Computed values

## Q³ α-cristobalite SiO2(101) surface (4.9 SiOH nm⁻²), band of the bend of CH bonded to two C and Ru (mixed with the C-C stretch of CH bonded to two C and Ru; the 2nd highest in wavenumber of 3 such; 3 modes per cell) at the reacting site before the step O-Ru(EtCp)* + N2H4 → O-Ru(NHNH2)* + EtCpH (earlier: Ru(EtCp)(dmpd) binds at O-H and loses dmpd as Hdmpd; dmpd = 2,4-dimethylpentadienyl), in-plane cell area of 1.6 nm²
DFT (PBEsol) results
remark: not checked against measurements; another conformer than in r2SCAN+rVV10; rough, from few k-points
infrared intensity (per cell, summed over both in-plane directions): 130 km/mol

## otherwise hydrogen-terminated Si(110) surface, band of the Si-H stretch of SiH bonded to three Si (4 modes per cell) beside the reacting site before the step SiCl4(g) → SiCl3* + Cl* (at two bonded surface atoms (bare Si and bare Si)), in-plane cell area of 1.3 nm²
rev-vdW-DF2 results
remark: not checked against measurements
infrared intensity (per cell, field normal to the surface): 35 km/mol

## clean Ru(0001) surface, band of the antisymmetric C-H stretch of CH3 bonded to Al (2 modes per cell) at the reacting site after the step AlMe2(OiPr) → AlMe(OiPr)* + Me*, in-plane cell area of 1.0 nm²
rev-vdW-DF2 results
remark: not checked against measurements; the product may have lower forms
infrared intensity (per cell, field normal to the surface): 1.3 km/mol